First-principles data

We ran r2SCAN with the coupling to phonons on rhombohedral Ti₈C₅ (space group R3̄m) and found that its Sommerfeld coefficient γ in r2SCAN, with any correction for spin-orbit coupling is 11.06 mJ/(mol K²).
When orthorhombic MgHg₂Se₂S (space group Cmc2₁) is calculated with strained cells' levels (r2SCAN, without spin-orbit coupling), the holes' deformation potential is 1.5 eV.
We ran Boltzmann equation in r2SCAN, with Al's mass set to 69.7 on Ba5Al6O14 (space group Cmc21) (temperature: 300, mass of: Al, mass: 69.7) and found that its share of the lattice thermal conductivity that is tunnelling between modes at 300 K by the Boltzmann equation in r2SCAN, with one element's mass changed is 14.50 %, its share of the heat-carrying phonons' scattering that is by four-phonon collisions at 300 K by the Boltzmann equation in r2SCAN, with one element's mass changed is 5.8 %, its free path beyond which half of the heat is carried at 300 K by the Boltzmann equation in r2SCAN, with one element's mass changed is 56.0 nm, its lattice thermal conductivity along a at 300 K by the Boltzmann equation in r2SCAN, with one element's mass changed is 2.68 W/(m K), its lattice thermal conductivity along b at 300 K by the Boltzmann equation in r2SCAN, with one element's mass changed is 3.06 W/(m K) and its lattice thermal conductivity along c at 300 K by the Boltzmann equation in r2SCAN, with one element's mass changed is 2.55 W/(m K).
When monoclinic Cu₂SiS₃ (space group Cc) is calculated with r2SCAN, static, by perturbation theory, the largest static d for like polarisations is 33.27 pm/V and the powder-averaged static d is 21.02 pm/V.
We ran phonons alone in PBEsol, with the spins held in order, at 300 K on CoNiPt2 (space group P4/mmm) and found that its phonon-limited mean free path of electrons at 300 K is 29.9 nm and its phonon-limited resistivity at 300 K is 4.22 μΩ cm.
We ran r²SCAN on monoclinic Ba₃SrMg₄F₁₆ (space group Cm) and found that its density is 4.39 g/cm³, its energy above competing phases is 14 meV/atom and its cohesive energy is 5.21 eV/atom.
We ran AMSET without the carriers' screening of phonons (r2SCAN's bands fitted to HSE06's, with spin-orbit coupling) on chalcopyrite MgSnP₂ (temperature: 900, bands: hse06, carriers: electrons, doping: 19) and found that its Seebeck coefficient with 10¹⁹ electrons per cm³ at 900 K by AMSET is -339 μV/K, its peak power factor with electrons at 900 K by AMSET is 38.0 μW/(cm K²), its peak power factor with electrons at 900 K by AMSET along the best axis is 44.7 μW/(cm K²), its ratio of the best axis's peak power factor with electrons at 900 K by AMSET to the worst axis's at that doping is 1.8 and its peak figure of merit with electrons at 900 K for an assumed lattice is 0.92.
We ran Ziman's formula (on r2SCAN's electron-phonon coupling, with PBEsol's spin-orbit correction) on 1T-rhodium ditelluride (space group P3̄m1) and found that its rise of the phonon-limited resistivity with temperature at 300 K in r2SCAN, with any correction for spin-orbit coupling is 0.348 % per K.